First-principles data

formula, method, N-C distance in the transition state (breaking bond) [Å], magnitude of the transition state's imaginary frequency (rigid slab) [cm-1], net Bader charge on the adsorbate in the transition state [e], zero-point correction to the forward barrier [eV]
the reaction CH2N(C)CH2* → CH2NC* + CH2* on Ni-terminated δ-Ni2Si(100) (axes b < a < c), rev-vdW-DF2, 2.15, 464, -0.79, -0.12